Relaxed structures from a DFT study of Si on C's site next to interstitial F in SiC (P63mc)

They can include metastable forms and reference structures, such as a clean host or a free molecule. Learned potentials proposed many of the starting structures, and made any amorphous part.

A periodic cell (C79FSi81, net moment 1 μB), relaxed in HSE06:
161
Lattice="-6.1558 10.6622 0 7.6948 -2.6655 -10.0772 -12.3116 -5.3311 0" pbc="T T T"
Si -3.082 -5.337 -10.069
Si 0.005 -5.33 -10.064
Si -4.618 -2.671 -10.069
Si -1.541 -2.669 -10.066
Si 1.539 -2.665 -10.074
Si -6.166 -0.002 -10.066
Si -3.084 0.003 -10.066
Si 0.003 -0.001 -10.071
Si 3.089 -0.002 -10.068
Si -4.616 2.679 -10.064
Si -1.536 2.666 -10.073
Si 1.547 2.663 -10.076
Si -3.076 5.334 -10.076
C -9.235 -0.099 -8.299
C -10.845 2.633 -8.297
C -7.621 2.635 -8.29
C -6.156 -5.344 -8.192
C -3.079 -5.315 -8.197
C -7.691 -2.684 -8.195
C -4.62 -2.671 -8.183
C -1.539 -2.667 -8.182
C 1.535 -2.665 -8.189
C 4.603 -2.665 -8.195
C -6.157 -0.013 -8.177
C -3.08 -0.003 -8.18
C -0.002 -0.006 -8.186
C 3.079 -0.006 -8.184
C -4.6 2.672 -8.18
C -1.533 2.662 -8.187
C 1.539 2.651 -8.19
C -6.149 5.328 -8.183
C -3.073 5.333 -8.188
C -0.002 5.319 -8.19
Si -9.234 1.695 -7.891
Si -6.155 -3.571 -7.56
Si -3.08 -3.56 -7.559
Si 0 -3.558 -7.555
Si -7.696 -0.911 -7.582
Si -4.618 -0.898 -7.554
Si -1.541 -0.894 -7.556
Si 1.538 -0.89 -7.559
Si 4.618 -0.89 -7.556
Si -6.135 1.772 -7.569
Si -3.068 1.777 -7.556
Si 0.001 1.768 -7.562
Si 3.08 1.769 -7.563
Si -4.611 4.449 -7.551
Si -1.537 4.438 -7.56
Si 1.537 4.423 -7.583
Si -3.085 7.111 -7.561
Si -0.019 7.101 -7.577
Si -4.615 -6.251 -7.544
Si -7.694 4.417 -7.543
F -9.235 3.405 -6.734
C -7.719 -6.21 -5.658
C -3.083 -3.551 -5.663
C -9.235 -3.55 -5.666
C -6.167 -3.535 -5.662
C -10.803 -0.932 -5.675
C -7.674 -0.916 -5.675
C -4.616 -0.889 -5.662
C -1.545 -0.893 -5.664
C 1.535 -0.876 -5.666
C -12.403 1.782 -5.667
Si -9.232 1.843 -5.672
C -6.058 1.784 -5.661
C -3.04 1.776 -5.663
C -0.002 1.76 -5.669
C -1.53 4.443 -5.667
C -4.589 4.454 -5.655
C -6.145 7.144 -5.662
C -3.108 7.114 -5.667
C -10.874 4.533 -5.613
C -7.591 4.539 -5.615
Si -6.213 -5.281 -5.009
Si -7.688 -2.681 -5.04
Si -4.618 -2.665 -5.039
Si -1.545 -2.667 -5.045
Si -6.142 0.01 -5.038
Si -3.076 -0.001 -5.044
Si -0.01 -0.008 -5.045
Si 3.065 0.007 -5.041
Si 1.522 2.628 -5.041
Si -4.551 2.676 -5.036
Si -1.521 2.668 -5.044
Si -9.234 5.34 -5.022
Si -3.061 5.339 -5.043
Si -0.009 5.34 -5.039
Si -6.095 5.392 -5.014
Si -4.623 8.017 -5.046
Si -1.596 8.006 -5.04
Si -9.24 -0.272 -4.947
Si -11.033 2.798 -4.904
Si -7.432 2.801 -4.907
C -9.237 -5.322 -3.153
C -10.773 -2.665 -3.152
C -7.699 -2.654 -3.152
C -6.155 0.005 -3.151
C -3.083 -0.001 -3.159
C -0.007 -0.001 -3.16
C -1.53 2.671 -3.16
C -3.062 5.334 -3.157
C -7.701 7.993 -3.158
C -4.617 8 -3.161
C -4.62 -2.664 -3.149
C -12.309 0.004 -3.15
C -9.236 -0.01 -3.103
C -13.858 2.673 -3.148
C -10.823 2.693 -3.054
C -7.644 2.693 -3.058
C -4.599 2.674 -3.143
C -12.331 5.348 -3.125
C -9.234 5.335 -3.135
C -6.135 5.344 -3.131
Si -10.78 -4.444 -2.524
Si -7.699 -4.426 -2.515
Si -12.311 -1.776 -2.517
Si -9.236 -1.799 -2.483
Si -6.155 -1.773 -2.516
Si -3.079 -1.777 -2.523
Si -13.849 0.896 -2.516
Si -10.79 0.895 -2.496
Si -7.679 0.894 -2.5
Si -4.613 0.894 -2.519
Si -1.548 0.894 -2.539
Si -15.395 3.557 -2.532
Si -12.35 3.581 -2.461
Si -9.233 3.566 -2.499
Si -6.115 3.577 -2.466
Si -3.062 3.558 -2.518
Si -10.777 6.224 -2.51
Si -7.687 6.221 -2.515
Si -4.6 6.219 -2.53
Si -6.163 8.879 -2.541
C -1.56 0.896 -0.66
C -15.39 3.543 -0.651
C -4.606 6.188 -0.657
C -6.159 8.868 -0.658
C -10.776 -4.448 -0.637
C -12.311 -1.779 -0.626
C -9.234 -1.785 -0.606
C -6.155 -1.774 -0.624
C -13.846 0.889 -0.622
C -10.775 0.886 -0.609
C -7.697 0.885 -0.614
C -4.622 0.89 -0.626
C -3.07 3.55 -0.627
C -12.33 3.566 -0.584
C -9.235 3.554 -0.609
C -6.139 3.556 -0.591
C -13.836 6.237 -0.641
C -10.769 6.221 -0.618
C -7.69 6.215 -0.621
C -9.233 8.885 -0.627
Si -0.034 -0.005 -0.066
Si -15.361 5.332 -0.057
Si -4.617 7.954 -0.078
Si -3.083 0.002 -0.007
Si -1.537 2.66 0
Si -3.071 5.321 -0.006
Si -7.694 7.993 -0.008

A periodic cell (C79FSi81, charge +1), relaxed in HSE06:
161
Lattice="-6.1558 10.6622 0 7.6948 -2.6655 -10.0772 -12.3116 -5.3311 0" pbc="T T T"
Si -0.004 -5.332 -10.068
Si -4.619 -2.676 -10.075
Si -1.539 -2.662 -10.073
Si -6.153 -0.005 -10.074
Si -3.078 -0.006 -10.068
Si 0.004 0.001 -10.074
Si -4.61 2.666 -10.073
Si -1.536 2.661 -10.073
Si 1.545 2.669 -10.071
F -4.619 -7.417 -9.227
C -6.168 -5.312 -8.185
C -3.059 -5.3 -8.177
C -7.692 -2.688 -8.197
C -4.621 -2.678 -8.187
C 1.504 -2.666 -8.193
C 4.534 -2.667 -8.217
C -1.534 -2.65 -8.187
C -9.188 -0.084 -8.198
C -6.152 -0.009 -8.187
C -3.08 -0.015 -8.184
C 0.005 0 -8.188
C 3.081 -0.011 -8.188
C -1.546 2.627 -8.189
C -7.617 2.668 -8.202
C -4.587 2.664 -8.189
C 1.543 2.661 -8.184
C -0.051 5.243 -8.201
C -6.162 5.327 -8.18
C -3.09 5.326 -8.191
Si -10.776 2.617 -7.712
Si -0.015 -3.556 -7.557
Si -6.174 -3.547 -7.559
Si -3.058 -3.527 -7.559
Si -7.669 -0.943 -7.559
Si -4.618 -0.902 -7.565
Si -1.531 -0.883 -7.559
Si 1.535 -0.891 -7.563
Si 4.622 -0.897 -7.551
Si -6.1 1.775 -7.562
Si -3.074 1.757 -7.563
Si 0.005 1.769 -7.562
Si 3.08 1.768 -7.564
Si -4.622 4.438 -7.556
Si -1.575 4.384 -7.568
Si 1.538 4.435 -7.555
Si -3.137 7.108 -7.571
Si -8.936 1.596 -7.454
Si -7.695 4.442 -7.536
Si -0.304 6.924 -7.462
Si -4.613 -5.922 -7.31
C -7.674 -6.226 -5.66
C -9.231 -3.554 -5.673
C -6.167 -3.547 -5.658
C -3.075 -3.541 -5.66
C -10.774 -0.869 -5.666
C -7.699 -0.891 -5.662
C -4.63 -0.896 -5.678
C -1.535 -0.883 -5.662
C 1.54 -0.888 -5.664
C -6.151 1.779 -5.664
C -3.08 1.775 -5.673
C 0.002 1.779 -5.665
C -4.619 4.443 -5.662
C -1.544 4.446 -5.678
C -6.159 7.108 -5.664
C -3.081 7.11 -5.673
C -12.348 1.761 -5.583
C -9.195 1.763 -5.577
C -7.703 4.445 -5.639
C -10.769 4.545 -5.468
Si -1.539 -2.661 -5.051
Si -3.097 -0.008 -5.074
Si 3.095 -0.005 -5.07
Si -1.544 2.675 -5.07
Si 1.543 2.681 -5.07
Si -4.617 7.993 -5.055
Si -6.18 -5.293 -4.963
Si -7.701 -2.663 -5.034
Si -4.623 -2.664 -5.04
Si -9.23 -0.015 -5.001
Si -6.16 -0.002 -5.043
Si 0.003 0.002 -5.049
Si -13.871 2.671 -5.004
Si -10.771 2.693 -4.977
Si -7.67 2.675 -4.996
Si -4.613 2.667 -5.041
Si -6.154 5.332 -5.034
Si -3.081 5.332 -5.045
Si -0.008 5.314 -5.007
Si -9.205 5.374 -4.96
C -9.2 -5.342 -3.198
C -4.623 -2.669 -3.151
C -10.765 -2.634 -3.196
C -6.168 -0.001 -3.155
C -3.118 -0.015 -3.205
C -4.617 2.668 -3.153
C -1.546 2.694 -3.198
C -3.075 5.335 -3.155
C -7.705 7.987 -3.165
C -4.605 7.989 -3.169
C -7.7 -2.664 -3.145
C -12.313 -0.01 -3.13
C -9.235 -0.003 -3.125
C -0.001 0.007 -3.116
C -13.856 2.668 -3.127
C -10.773 2.664 -3.111
C -7.684 2.673 -3.121
C -12.324 5.341 -3.097
C -9.213 5.342 -3.095
C -6.15 5.334 -3.145
Si -10.687 -4.397 -2.635
Si -1.63 0.931 -2.639
Si -6.156 8.822 -2.579
Si -7.694 -4.434 -2.502
Si -12.312 -1.785 -2.529
Si -9.23 -1.772 -2.51
Si -6.161 -1.776 -2.517
Si -3.088 -1.779 -2.536
Si -13.852 0.886 -2.51
Si -10.775 0.881 -2.498
Si -7.696 0.891 -2.509
Si -4.636 0.889 -2.532
Si -15.389 3.558 -2.523
Si -12.318 3.558 -2.493
Si -9.225 3.557 -2.493
Si -6.148 3.56 -2.505
Si -3.083 3.561 -2.528
Si -10.77 6.224 -2.498
Si -7.681 6.218 -2.496
Si -4.611 6.214 -2.521
C -10.681 -4.407 -0.793
C -1.634 0.922 -0.798
Si -0.002 0.041 -0.726
C -6.156 8.871 -0.667
C -12.312 -1.792 -0.633
C -9.235 -1.774 -0.615
C -6.162 -1.778 -0.623
C -13.85 0.884 -0.62
C -10.777 0.882 -0.612
C -7.7 0.891 -0.621
C -4.634 0.887 -0.637
C -15.386 3.556 -0.63
C -12.311 3.552 -0.608
C -9.232 3.55 -0.61
C -6.151 3.559 -0.615
C -3.079 3.556 -0.63
C -13.845 6.223 -0.615
C -10.768 6.22 -0.612
C -7.685 6.224 -0.612
C -4.615 6.225 -0.628
C -9.242 8.882 -0.64
Si -10.77 -2.667 -0.015
Si -6.169 -0.001 -0.004
Si -3.097 -0.005 -0.042
Si -16.913 2.667 -0.008
Si -4.616 2.662 -0.002
Si -1.543 2.662 -0.023
Si -15.378 5.329 -0.026
Si -3.077 5.329 -0.004
Si -10.782 7.995 -0.001
Si -7.711 7.999 -0.008

A periodic cell (C79FSi81, charge +2, net moment 1 μB), relaxed in HSE06:
161
Lattice="-6.1558 10.6622 0 7.6948 -2.6655 -10.0772 -12.3116 -5.3311 0" pbc="T T T"
Si -3.071 -5.294 -10.075
Si 0.001 -5.328 -10.074
F -4.618 -6.971 -8.482
Si -10.767 2.011 -8.493
C -6.213 -5.209 -8.167
C -3.015 -5.194 -8.167
C -7.71 -2.657 -8.197
C 1.514 -2.658 -8.191
C -4.62 -2.64 -8.184
C -1.514 -2.611 -8.193
C 4.542 -2.648 -8.194
C -9.2 -0.094 -8.194
C -6.157 0.011 -8.187
C -3.079 -0.003 -8.188
C 0.008 0.01 -8.192
C 3.077 -0.001 -8.186
C -1.551 2.619 -8.193
C 1.538 2.649 -8.189
C -7.614 2.695 -8.189
C -4.586 2.67 -8.193
C -0.056 5.209 -8.195
C -6.154 5.342 -8.186
C -3.083 5.329 -8.19
Si -0.008 -3.542 -7.56
Si -3.032 -3.445 -7.552
Si -7.67 -0.927 -7.553
Si -4.616 -0.872 -7.557
Si -1.524 -0.858 -7.557
Si 1.534 -0.884 -7.559
Si -6.096 1.79 -7.555
Si -3.076 1.76 -7.558
Si 0 1.768 -7.557
Si 3.077 1.773 -7.557
Si -4.619 4.444 -7.557
Si -1.585 4.366 -7.559
Si -3.134 7.111 -7.562
Si -6.196 -3.468 -7.547
Si 4.609 -0.869 -7.538
Si -8.929 1.626 -7.457
Si 1.534 4.397 -7.539
Si -7.681 4.475 -7.534
Si -0.303 6.932 -7.467
Si -4.613 -5.711 -7.419
C -7.691 -6.223 -5.653
C -9.231 -3.552 -5.663
C -6.158 -3.54 -5.653
C -3.081 -3.536 -5.66
C -10.773 -0.884 -5.657
C -7.692 -0.89 -5.661
C -4.621 -0.884 -5.666
C -1.535 -0.879 -5.655
C 1.538 -0.887 -5.657
C -6.147 1.781 -5.662
C -3.078 1.775 -5.664
C 0.003 1.776 -5.655
C -4.618 4.442 -5.664
C -1.546 4.434 -5.669
C -10.772 4.472 -5.661
C -6.16 7.111 -5.665
C -3.082 7.105 -5.669
C -12.345 1.758 -5.628
C -9.199 1.765 -5.622
C -7.694 4.446 -5.65
Si -1.54 -2.66 -5.05
Si -3.086 0.001 -5.05
Si -10.773 2.658 -5.076
Si -4.616 7.993 -5.056
Si -6.177 -5.313 -5.013
Si -7.699 -2.661 -5.027
Si -4.62 -2.651 -5.03
Si -9.226 -0.018 -5.015
Si -6.154 0.004 -5.036
Si 0.002 0.002 -5.039
Si 3.081 0.002 -5.048
Si -7.667 2.675 -5.009
Si -4.611 2.668 -5.037
Si -1.543 2.664 -5.048
Si 1.542 2.669 -5.046
Si -6.15 5.334 -5.038
Si -3.081 5.326 -5.042
Si -0.011 5.307 -5.019
Si -9.211 5.35 -5.016
Si -1.562 8 -5.014
C -9.216 -5.335 -3.164
C -10.768 -2.648 -3.162
C -6.16 0 -3.151
C -3.096 -0.007 -3.166
C -10.775 2.668 -3.181
C -1.541 2.679 -3.164
C -6.154 5.328 -3.152
C -3.074 5.329 -3.155
C -7.711 7.982 -3.164
C -4.6 7.982 -3.167
C -7.696 -2.663 -3.143
C -4.62 -2.664 -3.146
C -12.314 -0.006 -3.141
C -9.233 0 -3.14
C 0.002 -0.004 -3.095
C -13.854 2.666 -3.138
C -7.688 2.669 -3.137
C -4.616 2.665 -3.15
C -12.309 5.334 -3.141
C -9.236 5.33 -3.145
Si -10.712 -4.408 -2.572
Si -1.599 0.919 -2.573
Si -6.156 8.814 -2.604
Si -7.686 -4.437 -2.514
Si -12.312 -1.777 -2.517
Si -9.227 -1.769 -2.512
Si -6.158 -1.773 -2.515
Si -3.086 -1.779 -2.525
Si -13.853 0.886 -2.515
Si -10.774 0.891 -2.524
Si -7.693 0.891 -2.516
Si -4.629 0.89 -2.522
Si -9.236 3.548 -2.524
Si -15.386 3.555 -2.521
Si -12.309 3.553 -2.521
Si -6.15 3.553 -2.513
Si -3.083 3.557 -2.523
Si -10.771 6.223 -2.514
Si -7.695 6.201 -2.522
Si -4.612 6.203 -2.528
C -10.733 -4.417 -0.672
C -1.576 0.908 -0.673
C -6.158 8.771 -0.683
C -12.312 -1.773 -0.619
C -9.229 -1.768 -0.62
C -6.157 -1.776 -0.622
Si 0.002 -0.03 -0.622
C -13.853 0.889 -0.622
C -10.774 0.891 -0.629
C -7.692 0.892 -0.628
C -4.619 0.884 -0.627
C -9.239 3.541 -0.633
C -6.152 3.547 -0.622
C -3.079 3.549 -0.628
C -15.391 3.553 -0.624
C -12.309 3.553 -0.627
C -13.846 6.221 -0.623
C -10.769 6.217 -0.624
C -7.702 6.186 -0.633
C -4.613 6.194 -0.636
C -9.236 8.878 -0.627
Si -13.853 -2.637 0.001
Si -12.311 0.012 0.001
Si -9.229 0.017 -0.005
Si -6.162 0.001 -0.003
Si -3.094 -0.011 -0.009
Si -16.886 2.613 -0.016
Si -13.842 2.665 0
Si -10.773 2.662 0
Si -7.694 2.665 -0.004
Si -4.617 2.659 0.001
Si -15.373 5.327 -0.003
Si -12.304 5.33 -0.003
Si -9.244 5.306 -0.003
Si -6.156 5.315 -0.001
Si -3.074 5.322 -0.005
Si -7.743 7.936 -0.016
Si -10.783 7.991 -0.001

A periodic cell (C79FSi81, charge +3), relaxed in HSE06:
161
Lattice="-6.1558 10.6622 0 7.6948 -2.6655 -10.0772 -12.3116 -5.3311 0" pbc="T T T"
Si -0.001 -5.324 -10.071
Si -7.698 -2.66 -10.07
Si 1.513 -2.663 -10.065
Si -4.617 -2.643 -10.068
Si -1.544 -2.647 -10.073
Si -6.147 0 -10.072
Si -3.08 0.003 -10.071
Si -0.011 0.005 -10.073
Si 3.056 0.007 -10.062
Si -4.604 2.663 -10.075
Si -1.545 2.655 -10.073
Si 1.53 2.663 -10.071
Si -3.096 5.32 -10.065
Si -6.16 -5.239 -10.036
Si 4.528 -2.709 -10.038
F -10.003 2.236 -8.726
Si -11.495 3.081 -8.661
C -3.036 -5.27 -8.194
C -6.248 -5.21 -8.159
C -4.631 -2.654 -8.179
C 1.476 -2.656 -8.177
C 4.453 -2.651 -8.161
C -7.719 -2.648 -8.187
C -1.549 -2.633 -8.182
C -9.204 -0.06 -8.188
C -6.15 0.002 -8.179
C -3.082 0 -8.176
C -0.012 0.013 -8.178
C 3.038 0.017 -8.175
C -1.547 2.64 -8.179
C -7.604 2.671 -8.186
C -4.586 2.669 -8.185
C 1.526 2.673 -8.178
C -6.163 5.335 -8.184
C -3.093 5.329 -8.177
C -0.039 5.265 -8.192
Si -0.037 -3.55 -7.554
Si -3.068 -3.503 -7.556
Si 3.061 1.794 -7.55
Si -4.627 4.44 -7.55
Si -1.575 4.394 -7.551
Si -4.625 -5.898 -7.481
Si -6.199 -3.477 -7.529
Si -7.671 -0.919 -7.546
Si -4.613 -0.882 -7.546
Si -1.541 -0.87 -7.548
Si 1.505 -0.882 -7.548
Si 4.548 -0.853 -7.524
Si -8.925 1.608 -7.506
Si -6.084 1.777 -7.546
Si -3.073 1.767 -7.548
Si -0.006 1.776 -7.549
Si 1.531 4.438 -7.545
Si -7.684 4.453 -7.54
Si -0.293 6.954 -7.483
Si -3.185 7.101 -7.537
C -7.7 -6.218 -5.653
C -9.238 -3.544 -5.658
C -3.094 -3.548 -5.666
C -10.783 -0.873 -5.663
C -7.698 -0.88 -5.654
C -9.241 1.787 -5.705
C -6.155 1.78 -5.655
C -7.705 4.45 -5.656
C -4.627 4.44 -5.656
C -1.548 4.434 -5.65
C -6.172 7.107 -5.661
C -3.096 7.1 -5.656
C -6.169 -3.533 -5.645
C -4.619 -0.882 -5.645
C -1.538 -0.882 -5.627
C 1.531 -0.887 -5.633
C -12.348 1.767 -5.643
C -3.082 1.777 -5.646
C -0.002 1.774 -5.629
C -10.784 4.475 -5.643
Si -1.557 -2.678 -5.053
Si -10.769 -2.645 -5.053
Si -10.794 2.678 -5.077
Si -4.626 7.981 -5.05
Si -9.228 -5.322 -5.05
Si -6.173 -5.308 -5.019
Si -7.703 -2.652 -5.022
Si -4.624 -2.658 -5.025
Si -9.242 -0.004 -5.034
Si -6.158 0.006 -5.025
Si -3.087 0.005 -5.037
Si 0.002 -0.002 -5.045
Si -7.686 2.683 -5.032
Si -4.622 2.67 -5.027
Si -1.549 2.663 -5.038
Si -9.231 5.347 -5.019
Si -6.162 5.332 -5.035
Si -3.092 5.324 -5.032
Si -0.014 5.319 -5.017
Si -1.57 8 -5.021
C -9.199 -5.335 -3.174
C -10.764 -2.619 -3.173
C -9.235 0.02 -3.154
C -10.78 2.666 -3.181
C -7.703 2.668 -3.153
C -7.73 7.967 -3.172
C -4.597 7.968 -3.173
C -7.696 -2.656 -3.138
C -4.622 -2.663 -3.138
C -12.318 0 -3.138
C -6.16 0.004 -3.14
C -3.088 -0.004 -3.112
C -13.857 2.666 -3.142
C -4.622 2.666 -3.139
C -1.54 2.67 -3.113
C -12.308 5.336 -3.142
C -9.242 5.327 -3.143
C -6.161 5.327 -3.147
C -3.075 5.321 -3.144
C 0.017 -0.01 -2.986
Si -10.629 -4.351 -2.589
Si -1.593 0.916 -2.614
Si -6.164 8.717 -2.588
Si -7.669 -4.431 -2.513
Si -12.302 -1.759 -2.504
Si -6.158 -1.77 -2.506
Si -3.091 -1.796 -2.506
Si -9.217 -1.745 -2.514
Si -13.857 0.89 -2.509
Si -10.777 0.9 -2.52
Si -7.698 0.899 -2.515
Si -4.645 0.901 -2.503
Si -9.245 3.55 -2.522
Si -15.385 3.551 -2.52
Si -12.312 3.555 -2.521
Si -6.167 3.555 -2.513
Si -3.101 3.561 -2.504
Si -10.772 6.22 -2.509
Si -7.707 6.191 -2.513
Si -4.614 6.192 -2.519
Si 0.102 -0.057 -0.956
C -10.695 -4.403 -0.71
C -6.153 8.802 -0.707
C -12.31 -1.769 -0.612
C -9.233 -1.761 -0.622
C -6.158 -1.771 -0.613
C -13.857 0.889 -0.617
C -10.777 0.897 -0.625
C -7.701 0.898 -0.623
C -4.627 0.898 -0.615
C -3.09 3.547 -0.616
C -15.39 3.555 -0.625
C -12.311 3.554 -0.624
C -9.242 3.552 -0.626
C -6.166 3.556 -0.619
C -13.833 6.226 -0.623
C -10.769 6.22 -0.618
C -7.702 6.214 -0.622
C -4.619 6.204 -0.627
C -9.241 8.879 -0.613
C -1.461 0.842 -0.363
Si -10.764 -2.641 -0.003
Si -15.345 5.328 -0.013
Si -7.714 7.978 -0.003
Si -4.593 7.967 -0.014

A periodic cell (C79FSi81, charge +2, net moment 1 μB), relaxed in HSE06:
161
Lattice="-6.1558 10.6622 0 7.6948 -2.6655 -10.0772 -12.3116 -5.3311 0" pbc="T T T"
F -9.884 2.16 -8.484
Si -11.34 2.998 -8.501
C -6.226 -5.253 -8.2
C -3.016 -5.275 -8.196
C -7.697 -2.681 -8.204
C -4.616 -2.672 -8.195
C 1.486 -2.659 -8.197
C 4.481 -2.651 -8.201
C -1.535 -2.638 -8.198
C -9.156 -0.106 -8.174
C -6.13 -0.012 -8.189
C -3.07 -0.008 -8.195
C -0.001 0.01 -8.197
C 3.054 0.007 -8.195
C -1.532 2.639 -8.2
C -7.543 2.653 -8.172
C -4.554 2.667 -8.201
C 1.542 2.669 -8.192
C -6.15 5.331 -8.192
C -3.08 5.331 -8.196
C -0.022 5.26 -8.2
Si -0.023 -3.552 -7.564
Si -6.182 -3.513 -7.56
Si -3.048 -3.508 -7.565
Si -7.639 -0.963 -7.554
Si -4.598 -0.898 -7.565
Si -1.528 -0.875 -7.564
Si 1.518 -0.885 -7.564
Si -6.035 1.768 -7.554
Si -3.051 1.762 -7.566
Si 0.008 1.775 -7.565
Si 3.073 1.779 -7.564
Si -4.61 4.439 -7.563
Si -1.563 4.392 -7.569
Si -3.168 7.108 -7.565
Si -4.601 -5.88 -7.465
Si 4.569 -0.869 -7.546
Si -7.663 4.439 -7.54
Si 1.553 4.429 -7.544
Si -0.306 6.935 -7.473
Si -8.79 1.529 -7.423
C -7.694 -6.221 -5.664
C -9.232 -3.551 -5.669
C -6.159 -3.55 -5.668
C -3.078 -3.549 -5.672
C -10.774 -0.881 -5.66
C -7.684 -0.896 -5.661
C -4.615 -0.895 -5.673
C -1.535 -0.884 -5.662
C 1.534 -0.885 -5.662
C -9.206 1.766 -5.665
C -6.137 1.771 -5.662
C -3.073 1.774 -5.672
C 0.003 1.779 -5.663
C -7.693 4.443 -5.655
C -4.618 4.44 -5.67
C -1.544 4.442 -5.676
C -6.163 7.108 -5.67
C -3.091 7.108 -5.675
C -12.345 1.759 -5.634
C -10.769 4.479 -5.629
Si -1.543 -2.665 -5.055
Si -3.084 -0.003 -5.062
Si 3.079 0.002 -5.053
Si -10.779 2.67 -5.082
Si -1.541 2.67 -5.061
Si 1.542 2.67 -5.054
Si -4.623 7.995 -5.055
Si -6.17 -5.315 -5.021
Si -7.695 -2.669 -5.033
Si -4.617 -2.665 -5.043
Si -9.23 -0.025 -5.02
Si -6.146 -0.006 -5.038
Si -0.001 0.004 -5.046
Si -7.663 2.678 -5.019
Si -4.606 2.667 -5.041
Si -9.215 5.349 -5.017
Si -6.15 5.334 -5.042
Si -3.084 5.331 -5.048
Si -0.01 5.311 -5.021
Si -1.566 8.001 -5.025
C -9.218 -5.334 -3.169
C -4.621 -2.666 -3.156
C -10.768 -2.646 -3.17
C -6.162 -0.002 -3.155
C -3.103 -0.006 -3.174
C -10.771 2.663 -3.186
C -4.619 2.669 -3.156
C -1.544 2.688 -3.173
C -6.155 5.334 -3.155
C -3.079 5.336 -3.161
C -7.71 7.987 -3.171
C -4.608 7.99 -3.171
C -7.696 -2.666 -3.149
C -12.316 -0.003 -3.145
C -9.233 0.002 -3.149
C -0.005 0.006 -3.101
C -13.857 2.668 -3.146
C -7.691 2.667 -3.149
C -12.312 5.334 -3.145
C -9.231 5.333 -3.144
Si -10.715 -4.406 -2.578
Si -1.605 0.925 -2.612
Si -6.16 8.821 -2.579
Si -7.686 -4.439 -2.518
Si -12.311 -1.773 -2.527
Si -9.226 -1.77 -2.519
Si -6.158 -1.776 -2.521
Si -3.087 -1.781 -2.534
Si -13.855 0.889 -2.521
Si -10.775 0.892 -2.528
Si -7.695 0.891 -2.522
Si -4.638 0.895 -2.531
Si -15.39 3.555 -2.524
Si -12.309 3.553 -2.53
Si -9.236 3.552 -2.53
Si -6.156 3.56 -2.521
Si -3.092 3.567 -2.533
Si -10.77 6.222 -2.521
Si -7.694 6.213 -2.522
Si -4.617 6.215 -2.529
C -10.732 -4.42 -0.678
C -1.642 0.945 -0.69
C -6.158 8.846 -0.679
C -12.316 -1.777 -0.63
C -9.234 -1.772 -0.628
C -6.161 -1.774 -0.628
Si -0.027 0.02 -0.628
C -13.854 0.888 -0.629
C -10.777 0.891 -0.636
C -7.707 0.896 -0.634
C -4.653 0.899 -0.639
C -15.385 3.554 -0.625
C -12.306 3.553 -0.634
C -9.238 3.553 -0.638
C -6.164 3.563 -0.63
C -3.102 3.572 -0.641
C -13.842 6.221 -0.626
C -10.767 6.223 -0.632
C -7.697 6.222 -0.631
C -4.622 6.224 -0.634
C -9.242 8.889 -0.635
Si -7.695 -2.664 -0.002
Si -10.77 -2.648 -0.01
Si -12.312 0.008 -0.008
Si -9.238 0.01 -0.009
Si -6.185 0.003 -0.008
Si -3.156 -0.01 -0.023
Si -16.905 2.652 -0.005
Si -13.838 2.662 -0.005
Si -10.77 2.665 -0.007
Si -7.701 2.671 -0.01
Si -4.636 2.674 -0.008
Si -1.567 2.729 -0.022
Si -15.355 5.32 -0.003
Si -12.295 5.329 -0.011
Si -9.234 5.325 -0.012
Si -6.16 5.336 -0.005
Si -3.085 5.341 -0.011
Si -10.784 7.993 -0.007
Si -7.713 7.991 -0.014
